Calculated properties

(0001) face of wurtzite-structure ZnO after hydroxylation, carrying 5.6 OH bridges per nm², surface Zn atom (bonded to 4 O; 1.4 Å below the adsorbate-free surface's top heavy atom) beside the adsorbed product of the step O-ZnEt* + OH → O-Zn(OH)* + Et (earlier: ZnEt2 binds at O-H and loses Et as C2H6), at a coverage of 0.92/nm² | r2SCAN+rVV10 (remark: the slab has an unscreened polarization field; the product may have lower forms) | minimum Zn–O bond length: 1.95 Å | max. Zn-O bond distance: 2.10 Å